When VSnH(11-20) in P-6m2, hexagonal (t_film = 8.1 Å) is calculated with MACE-MPA-0 (machine-learned potential), the surface energy per unit area is 0.94 J/m^2.
When orthorhombic NiGe(100) (t_film = 8.0 Å) is calculated with revPBE (remark: doubtful: it includes the strain energy of another functional's geometry), the surface energy per unit area is 1.47 J/m^2.
When zinc-blende GaN(110) in F-43m, cubic (t_film = 11.2 Å) is calculated with DFT (PBEsol) (remark: doubtful: it includes the strain energy of another functional's geometry), the surface energy per unit area is 2.01 J/m^2.
We ran MACE-MPA-0 (machine-learned potential) on LaSi2TaO8(100) in I-4m2, tetragonal (t_film = 3.4 Å) and found that its surface energy per unit area is 0.78 J/m^2.
In the lab, the (110) surface of InP (F-43m) shows a surface energy of 0.86 J/m² ((110) face, fracture surface energy). When the (110) surface of zinc-blende InP in F-43m (8.2 Å film) is calculated with Vashishta (force field), the surface energy per unit area is 0.60 J/m^2.
We ran DFT (PBE) on the (11-20) surface of B2NP in R3m (8.7 Å film) (remark: doubtful: it includes the strain energy of another functional's geometry) and found that its surface energy per unit area is 0.44 J/m^2.
When the (110) surface of B2 NiAl in Pm-3m (12.1 Å film) is calculated with DFT (PBEsol), the surface energy per unit area is 1.83 J/m^2.
We ran r²SCAN+rVV10 on BeCdSn2P4(100) in I-4, tetragonal (t_film = 14.2 Å) and found that its surface energy per unit area is 1.17 J/m^2.